Calculated properties

Sr₃Rh₇Ga₂ (space group R3̄m, rhombohedral)
functional: r2SCAN
shear modulus: 54.3 GPa
Young's modulus: 142 GPa
Poisson ratio: 0.31
density: 8.53 g/cm³
hydrostatic bulk modulus: 125 GPa
universal anisotropy index: 0.19

YMg3Cu (space group Cmmm)
functional: r2SCAN
shear modulus: 26.5 GPa
Young's modulus: 68.0 GPa
Poisson ratio: 0.28
density: 3.43 g/cm³
hydrostatic bulk modulus: 52.3 GPa
universal anisotropy index: 3.3

BaSr₃Au (space group Pm3̄m, cubic)
functional: r2SCAN
shear modulus: 10.2 GPa
Young's modulus: 25.8 GPa
Poisson ratio: 0.27
density: 4.05 g/cm³
hydrostatic bulk modulus: 18.6 GPa
universal anisotropy index: 0.08

La₅O₂NS₄ (space group C2/m, monoclinic)
functional: r2SCAN
shear modulus: 40.1 GPa
Young's modulus: 103 GPa
Poisson ratio: 0.29
density: 5.41 g/cm³
hydrostatic bulk modulus: 80.5 GPa
universal anisotropy index: 0.19

Mn₅Sn (space group Cmmm, orthorhombic)
functional: r2SCAN
shear modulus: 46.7 GPa
Young's modulus: 117 GPa
Poisson ratio: 0.25
density: 6.75 g/cm³
hydrostatic bulk modulus: 77.1 GPa
universal anisotropy index: 1.6

Ba4AgAuO6 (space group Cmcm)
functional: r2SCAN
shear modulus: 35.7 GPa
Young's modulus: 93.0 GPa
Poisson ratio: 0.30
density: 7.17 g/cm³
hydrostatic bulk modulus: 75.3 GPa
universal anisotropy index: 0.38

LaRh₂Zn₃ (space group P6/mmm, hexagonal)
functional: r2SCAN
shear modulus: 38.4 GPa
Young's modulus: 104 GPa
Poisson ratio: 0.35
density: 8.58 g/cm³
hydrostatic bulk modulus: 116 GPa
universal anisotropy index: 0.56

MoO(PO₄) (space group P4/n, tetragonal)
functional: r2SCAN+U+rVV10
shear modulus: 55.5 GPa
Young's modulus: 131 GPa
Poisson ratio: 0.18
density: 4.32 g/cm³
hydrostatic bulk modulus: 59.0 GPa
universal anisotropy index: 1.5
measured: density 4.19 g/cm³ (single crystal, X-ray density, X-ray diffraction)

Mn₅Cr₄O₁₂ (space group P1̄, triclinic)
functional: r2SCAN+U
shear modulus: 59.6 GPa
Young's modulus: 161 GPa
Poisson ratio: 0.35
density: 4.90 g/cm³
hydrostatic bulk modulus: 177 GPa
universal anisotropy index: 0.71

U₂Co₃Si (space group P6₃/mmc, hexagonal)
functional: r2SCAN
shear modulus: 84.6 GPa
Young's modulus: 220 GPa
Poisson ratio: 0.30
density: 13.4 g/cm³
hydrostatic bulk modulus: 183 GPa
universal anisotropy index: 0.40

SrCF (space group C2/m)
functional: r2SCAN
shear modulus: 18.3 GPa
Young's modulus: 49.6 GPa
Poisson ratio: 0.36
density: 3.71 g/cm³
hydrostatic bulk modulus: 56.3 GPa
universal anisotropy index: 7.3

Pd₅Bi (space group Cmmm, orthorhombic)
functional: r2SCAN
shear modulus: 39.5 GPa
Young's modulus: 109 GPa
Poisson ratio: 0.38
density: 12.5 g/cm³
hydrostatic bulk modulus: 156 GPa
universal anisotropy index: 1.0

ZrNbNi₂Ge₄ (space group P4mm, tetragonal)
functional: r2SCAN
shear modulus: 92.6 GPa
Young's modulus: 230 GPa
Poisson ratio: 0.24
density: 7.93 g/cm³
hydrostatic bulk modulus: 147 GPa
universal anisotropy index: 0.37

Sr3Mn2MoO9 (space group P-3m1)
functional: r2SCAN+U
shear modulus: 85.7 GPa
Young's modulus: 218 GPa
Poisson ratio: 0.27
density: 5.56 g/cm³
hydrostatic bulk modulus: 157 GPa
universal anisotropy index: 0.05

Fe₆GaSi (space group P4/mmm, tetragonal)
functional: r2SCAN
shear modulus: 72.8 GPa
Young's modulus: 191 GPa
Poisson ratio: 0.32
density: 7.62 g/cm³
hydrostatic bulk modulus: 173 GPa
universal anisotropy index: 2.6

MgMn₃CrO₈ (space group Cm, monoclinic)
functional: r2SCAN+U
shear modulus: 65.3 GPa
Young's modulus: 170 GPa
Poisson ratio: 0.30
density: 4.31 g/cm³
hydrostatic bulk modulus: 140 GPa
universal anisotropy index: 0.46

CaY2ZrAs4 (space group P2/m)
functional: r2SCAN
shear modulus: 54.9 GPa
Young's modulus: 134 GPa
Poisson ratio: 0.22
density: 5.33 g/cm³
hydrostatic bulk modulus: 81.1 GPa
universal anisotropy index: 0.56

Sr6YSc(BO3)6 (space group R-3)
functional: r2SCAN
shear modulus: 46.0 GPa
Young's modulus: 115 GPa
Poisson ratio: 0.25
density: 4.19 g/cm³
hydrostatic bulk modulus: 77.3 GPa
universal anisotropy index: 0.26

Na₃Ni₂RuO₆ (space group C2/m, monoclinic)
functional: r2SCAN+U
shear modulus: 73.3 GPa
Young's modulus: 183 GPa
Poisson ratio: 0.25
density: 5.06 g/cm³
hydrostatic bulk modulus: 121 GPa
universal anisotropy index: 0.23

MgFeRuP₂ (space group I4̄m2, tetragonal)
functional: r2SCAN
shear modulus: 69.9 GPa
Young's modulus: 181 GPa
Poisson ratio: 0.29
density: 5.79 g/cm³
hydrostatic bulk modulus: 144 GPa
universal anisotropy index: 0.31

TlRe₃S₄Cl₂ (space group P1̄, triclinic)
functional: r2SCAN+rVV10
shear modulus: 15.9 GPa
Young's modulus: 39.7 GPa
Poisson ratio: 0.25
density: 7.12 g/cm³
hydrostatic bulk modulus: 22.9 GPa
universal anisotropy index: 2.0

MgTa₄Pt₅ (space group P4/mmm, tetragonal)
functional: r2SCAN
shear modulus: 116 GPa
Young's modulus: 296 GPa
Poisson ratio: 0.28
density: 17.9 g/cm³
hydrostatic bulk modulus: 226 GPa
universal anisotropy index: 0.83

MnNi₁₂Sn₃ (space group P4/mmm, tetragonal)
functional: r2SCAN
shear modulus: 85.7 GPa
Young's modulus: 222 GPa
Poisson ratio: 0.30
density: 9.46 g/cm³
hydrostatic bulk modulus: 184 GPa
universal anisotropy index: 0.58

Y₂Nb₃Ge₄ (space group Pnma, orthorhombic)
functional: r2SCAN
shear modulus: 90.4 GPa
Young's modulus: 221 GPa
Poisson ratio: 0.23
density: 7.29 g/cm³
hydrostatic bulk modulus: 134 GPa
universal anisotropy index: 0.04

Ni₂InSn (space group Pmm2, orthorhombic)
functional: r2SCAN
shear modulus: 52.6 GPa
Young's modulus: 138 GPa
Poisson ratio: 0.31
density: 8.58 g/cm³
hydrostatic bulk modulus: 123 GPa
universal anisotropy index: 0.27

Ta6W5Ga (space group Immm)
functional: r2SCAN
shear modulus: 95.0 GPa
Young's modulus: 252 GPa
Poisson ratio: 0.33
density: 17.1 g/cm³
hydrostatic bulk modulus: 243 GPa
universal anisotropy index: 0.01

ZrPd3Zn2 (space group P-3m1)
functional: r2SCAN
shear modulus: 17.9 GPa
Young's modulus: 51.6 GPa
Poisson ratio: 0.44
density: 9.64 g/cm³
hydrostatic bulk modulus: 153 GPa
universal anisotropy index: 33

Y₈PtSb₃Te₄ (space group R3̄m, rhombohedral)
functional: r2SCAN+rVV10
shear modulus: 37.3 GPa
Young's modulus: 93.4 GPa
Poisson ratio: 0.25
density: 6.38 g/cm³
hydrostatic bulk modulus: 63.1 GPa
universal anisotropy index: 1.0

Mg2Ag6Al (space group P42/mnm)
functional: r2SCAN
shear modulus: 30.7 GPa
Young's modulus: 82.9 GPa
Poisson ratio: 0.35
density: 7.79 g/cm³
hydrostatic bulk modulus: 91.4 GPa
universal anisotropy index: 0.84

Na₃Fe₂S₄ (space group Pnma, orthorhombic)
functional: r2SCAN
shear modulus: 16.9 GPa
Young's modulus: 41.9 GPa
Poisson ratio: 0.24
density: 2.75 g/cm³
hydrostatic bulk modulus: 26.5 GPa
universal anisotropy index: 0.25
measured: density 2.71 g/cm³ (X-ray density, X-ray diffraction)

La₃Zn₂Al (space group P3̄m1, trigonal)
functional: r2SCAN
shear modulus: 26.5 GPa
Young's modulus: 67.2 GPa
Poisson ratio: 0.27
density: 5.90 g/cm³
hydrostatic bulk modulus: 48.3 GPa
universal anisotropy index: 1.0

CrHf₃S₈ (space group R3̄m, rhombohedral)
functional: r2SCAN+rVV10
shear modulus: 15.5 GPa
Young's modulus: 41.1 GPa
Poisson ratio: 0.33
density: 5.41 g/cm³
hydrostatic bulk modulus: 33.2 GPa
universal anisotropy index: 12